LiAuSi$_{2}$ in P$\bar{6}$m2, no. 187; GGA-PBEsol; calculated band gap 0.00 eV
Pd$_{2}$Sn$_{3}$ in P$\bar{3}$m1, no. 164, using the Pd$_{2}$Ga$_{3}$ cell parameters; GGA-PBEsol; lowest zone-center optical phonon frequency (negative if imaginary) 109.2 cm-1
LaScIn$_{2}$N$_{4}$ in Cmmm, no. 65; PET-OMat-S (machine-learned potential); ΔH$_{f}$ -0.62 eV/atom
CsCdGaCl$_{6}$ in P312, no. 149; GGA-PBEsol; lowest zone-center optical phonon frequency (negative if imaginary) 44.77 cm-1; mean high-frequency relative permittivity 2.851; long-wavelength index of refraction (isotropic average) 1.688; birefringence Δn (n$_{e}$ − n$_{o}$) -0.120
VTi$_{2}$Se$_{6}$ in R$\bar{3}$, no. 148; rVV10; ΔH$_{f}$ -0.92 eV/atom
Cu2CrS4 in P-42m; HSE; calculated band gap 1.13 eV
SrZrP2O8 in C2/m; r²SCAN; average nearest-neighbor distance at the 6-coordinate Sr site 2.626 Å
Ta2Mo2S7Se in P3m1; HSE12; calculated band gap 0.00 eV